Computed values

crystal, system, theory, distance between the Re and F atoms of the bond being broken [Å], Mayer bond order of the breaking Re–F bond, distance between the Al and C atoms of the bond being broken [Å], Mayer bond order of the breaking Al–C bond, forming Re–C bond length [Å], BO_Mayer(Re–C) of the forming bond
gas-phase ligand-exchange TS for ReF6 + Al(CH3)3 → Re(CH3)F5 + Al(CH3)2F, on the S = 1/2 spin surface, ωB97X-D3(BJ), 1.92, 0.72, 1.99, 0.94, 3.27, 0.17